Calculated properties

B3LYP-D4/C-PCM with 12 explicit outer waters run on aqueous [Mn(C5H7O2)(H2O)4]²⁺, octahedral, quintet, ligand bound by 2 carbonyl O; ligand, in any protonation state: acetylacetonate finished: mean Mn–O(carbonyl) bond length = 1.907 Å, average Mn–OH₂ bond length = 2.100 Å, total number of HBs donated to the outer solvating waters = 7, number of HOH···solute hydrogen bonds from the outer waters = 2